{"compound": "trigonal Mo2S8TiV", "space_group": "P3m1, No. 156", "system": "Ta substituting for Mo (Ta_Mo) (site 1 of 2), site fraction 1/6", "method": "r²SCAN", "average DOS within approximately ±0.4 eV of the Fermi level [states/eV per atom]": 0.263, "spin polarization P close to the Fermi level [%]": -7.23, "total spin moment ms of the cell [μ_B]": 2.908, "largest atomic spin magnetic moment [μ_B]": 0.994}
{"compound": "Ba2Pt6GaGe", "space_group": "R-3m", "system": "neutral Pt interstitial, 30-atom cell", "method": "HSE06", "average DOS within approximately ±0.4 eV of the Fermi level [states/eV per atom]": 0.309}
{"compound": "NiCu3Al2", "space_group": "P3m1", "method": "PBEsol", "average DOS within approximately ±0.4 eV of the Fermi level [states/eV per atom]": 0.528, "arithmetic mean of the Voigt and Reuss shear moduli [GPa]": 41.85, "Young's modulus E in the Hill approximation [GPa]": 114.1, "second-order elastic constant C11 [GPa]": 191.8, "second-order elastic constant C12 [GPa]": 121.9, "second-order elastic constant C13 [GPa]": 94.62}
{"compound": "orthorhombic Al12CoMn", "space_group": "Amm2, No. 38", "method": "r2SCAN+rVV10", "average DOS within approximately ±0.4 eV of the Fermi level [states/eV per atom]": 0.311}